Computed values

## DyGa3 [Pm-3m]
r2SCAN results
energy of formation: -0.55 eV per atom

## Na3YSc2O6 [C2/m]
r2SCAN results
energy of formation: -3.08 eV per atom

## MgRh3Te6 [Pc]
r2SCAN results
energy of formation: -0.45 eV per atom

## Cu2HgI4 [P-42m]
HSE06+D3 results
energy of formation: -0.30 eV per atom

## MgAl2Se4 [R-3m]
r2SCAN results
energy of formation: -1.14 eV per atom

## Nd4O4Se3 [Amm2]
r2SCAN results
energy of formation: -3.04 eV per atom

## Ti7N8 [Fm-3m]
r2SCAN results
energy of formation: -1.83 eV per atom

## Y4GaS3 [I4/mmm]
r2SCAN results
energy of formation: -1.93 eV per atom

## KLiSb2O6 [R3]
HSE06+D3 results
energy of formation: -1.64 eV per atom

## NaLi2Ag [P4/mmm]
LDA results
energy of formation: -0.09 eV per atom

## LaPdGe [P4/nmm]
r2SCAN results
energy of formation: -0.86 eV per atom

## RhIrCu2 [R-3m]
r2SCAN results
energy of formation: 0.03 eV per atom